Simulation summary

Crystal  Symmetry  System  Functional  Remark  Result
Lu₄N₂O₃  C2/m  -  DFT-PBEsol  -  ⟨ε_∞⟩ 5.664; direction-averaged n(0) 2.380
NaLuS₂  R-3m  +3% biaxial strain in the (0001) plane  DD-RSH-CAM  -  theoretical lowest direct bandgap 5.061 eV
Cd₂OTe  I-42d  +3% biaxial strain in the (001) plane, other dimensions held  DFT-r2SCAN  without LO-TO splitting  highest-frequency Γ mode without LO–TO splitting 367 cm⁻¹
K₂BeGeCl₆  R3  -  DFT-PBEsol  -  theoretical E_gap 4.0 eV
ZrNb₂Si₆  C222  -  WC  -  theoretical E_gap 0.0 eV
AuAgIn₂O₄  P-6m2  at 4 GPa  DFT-HSE06  without LO-TO splitting  highest-frequency Γ mode without LO–TO splitting 694 cm⁻¹
BAl₄As₄Sb  Imm2  -  DFT-r2SCAN  -  volume 22 Å^3/atom
Mg3Zn2O5  C2/m  -  r2SCANh  -  theoretical lowest direct bandgap 4.620 eV
Rb₂ZrCl₂Br₄  C2/m  -  DFT-r2SCAN  doubtful  hole conductivity effective mass (directional harmonic mean) 1.910 m₀
VFeCoAl  F-43m  -  DFT (LDA)  -  heat of formation -0.5 eV/atom
BaPbC4N4S4  C2  -  DFT-PBEsol  doubtful  hole conductivity effective mass (directional harmonic mean) 1.303 m₀
ZnHgS₂  Pmn2₁  +1.5% biaxial strain in the (001) plane  DFT-HSE06  without LO-TO splitting  highest-frequency Γ mode without LO–TO splitting 319 cm⁻¹
CeFeGe₃  I4mm  at 7.5 GPa  LDA (VWN)  doubtful: the average over energy may be far from the value at the Fermi level itself, and can even change the other way  electronic DOS in a window of about ±0.2 eV centered on the Fermi energy 1.001 states/eV per atom
Cs₂GeCl₅Br  I4mm  -  DFT-HSE06  -  heat of formation -1.5 eV/atom
K₂ScSbTe₃S  Pm  +2.4% uniaxial strain along [001], other dimensions held  DFT-r2SCAN  -  lowest ω_opt(Γ) (< 0 if imaginary) 49.47 cm⁻¹; ⟨ε_∞⟩ 8.177; direction-averaged n(0) 2.860
ZnSb₂S  R3m  -  PET-OMAD-S+D3(BJ) (machine-learned potential)  -  second-order elastic constant C44 11.42 GPa; ν (Hill average) 0.301
Ti₃Rh₂Pt  P4/mmm  -  PET-MAD-S 1.6 (machine-learned potential)  -  Voigt–Reuss–Hill shear modulus 40.61 GPa; modulus of elasticity (Hill average) 112.6 GPa; second-order elastic constant C11 195.0 GPa; second-order elastic constant C12 146.6 GPa; second-order elastic constant C13 139.8 GPa; second-order elastic constant C33 255.7 GPa
Ca₂SSe  P4/mmm  on the lattice of Sr2SSe  DFT-HSE06  -  theoretical E_gap 3.5 eV
AcLaTl2Se3S  Pm  -  DFT-PBEsol  -  longitudinal wave speed c_L in a polycrystal 3.044 km s⁻¹; transverse elastic wave velocity in the polycrystal 1.684 km s⁻¹; Debye characteristic temperature from elastic data 177.4 K
NbTa₂W₃  P4/mmm  -  AM05  doubtful: it includes the strain energy of another functional's geometry  heat of formation -0.1 eV/atom
In2SnS5  P1  -  DFT-HSE06  doubtful: it includes the strain energy of another functional's geometry  heat of formation -0.5 eV/atom
Pb₅SSe₃Te  I4mm  -2.25% uniaxial strain along [001]  DFT-r2SCAN  -  lowest ω_opt(Γ) (< 0 if imaginary) -64.35 cm⁻¹
TlInBi₂S₄  R-3m  2 + 2 superlattice  mBEEF  -  volume 27 Å^3/atom
Nb₃Ta₂Mo  Amm2  -  PET-OMat-S (machine-learned potential)  -  heat of formation 0.0 eV/atom
LiZnH₃  R-3c  -  r2SCAN+D3(BJ)  -  conduction-band effective mass 0.42 m₀
Al₄Sn₂TeS  I-4  -  DFT-PBEsol  -  conduction-band effective mass 0.12 m₀
BaSrMgB₂S₆  Cm  -  WC  -  heat of formation -1.4 eV/atom
In₅GaN₆  C222  -  PET-MAD-S 1.6 (machine-learned potential)  -  incompressibility 146 GPa
KLa₂NbO₆  C2/m  +2% biaxial strain in the (001) plane, other dimensions held  DFT-PBEsol  without LO-TO splitting  highest-frequency Γ mode without LO–TO splitting 770 cm⁻¹
In₄AlSb₄As  Imm2  -  DFT-PBEsol  -  lowest ω_opt(Γ) (< 0 if imaginary) 33.10 cm⁻¹
RbMgTlF4  I4mm  +2.4% biaxial strain in the (001) plane  r2SCAN+D4  -  static ε_r 15
MgCo₅  P-62m  -  PET-OMat-S (machine-learned potential)  -  incompressibility 113 GPa